{"compound": "RbPaAs2", "space_group": "R-3m", "method": "r2SCAN meta-GGA", "density [g/cm³]": 6.13, "energy relative to competing phases [meV per atom]": -103, "cohesive energy E_c [eV/atom]": 4.22}
{"compound": "CaFeLaMgO₆", "space_group": "Pc, no. 7", "method": "r2SCAN+rVV10", "density [g/cm³]": 5.34, "energy relative to competing phases [meV per atom]": -50, "cohesive energy E_c [eV/atom]": 5.82}
{"compound": "C₈PbSnTi₇V₂", "space_group": "P3m1, no. 156", "method": "r2SCAN meta-GGA", "density [g/cm³]": 6.32, "energy relative to competing phases [meV per atom]": 80, "cohesive energy E_c [eV/atom]": 6.49, "N(E_F) [per eV per atom]": 0.28}
{"compound": "LiMgGaO3", "space_group": "Cmc21", "method": "r2SCAN+rVV10", "density [g/cm³]": 3.76, "energy relative to competing phases [meV per atom]": 75, "cohesive energy E_c [eV/atom]": 4.92}
{"compound": "Sc2FeCo5B2", "space_group": "P4/mbm", "method": "r2SCAN meta-GGA", "density [g/cm³]": 6.94, "energy relative to competing phases [meV per atom]": 2, "cohesive energy E_c [eV/atom]": 5.28, "N(E_F) [per eV per atom]": 0.20}
{"compound": "BC₁₈F₁₅O₂", "space_group": "P1̄, no. 2", "method": "r2SCAN+rVV10", "density [g/cm³]": 2.13, "energy relative to competing phases [meV per atom]": 392, "cohesive energy E_c [eV/atom]": 5.46}
{"compound": "In₅Se₇", "space_group": "R3̄, no. 148", "method": "r2SCAN+rVV10", "density [g/cm³]": 6.11, "energy relative to competing phases [meV per atom]": 20, "cohesive energy E_c [eV/atom]": 3.33, "N(E_F) [per eV per atom]": 0.18}
{"compound": "Cu₄Sn₄Ti₃", "space_group": "I4̄2m, no. 121", "method": "r2SCAN meta-GGA", "density [g/cm³]": 6.80, "energy relative to competing phases [meV per atom]": 34, "cohesive energy E_c [eV/atom]": 4.03}
{"compound": "BaNiO2", "space_group": "Cmcm", "method": "r2SCAN+rVV10", "density [g/cm³]": 6.04, "energy relative to competing phases [meV per atom]": 103, "cohesive energy E_c [eV/atom]": 5.22}
{"compound": "S₂₀Zn₂₁", "space_group": "Cm, no. 8", "method": "r2SCAN meta-GGA", "density [g/cm³]": 4.18, "energy relative to competing phases [meV per atom]": 38, "cohesive energy E_c [eV/atom]": 3.12}
{"compound": "NiAs-type magnesium telluride", "method": "r2SCAN+rVV10", "density [g/cm³]": 4.85, "energy relative to competing phases [meV per atom]": 29, "cohesive energy E_c [eV/atom]": 3.15, "measured": "MgTe (phase not stated): cohesive energy 571 kJ/mol, or 2.96 eV per atom (heats of formation); MgTe (wurtzite, P63mc): density 3.85 g/cm³"}
{"compound": "K₂O₂ (potassium peroxide)", "space_group": "Cmce, no. 64", "method": "r2SCAN meta-GGA", "density [g/cm³]": 2.43, "cohesive energy E_c [eV/atom]": 3.03, "measured": "density 2.4 g/cm³"}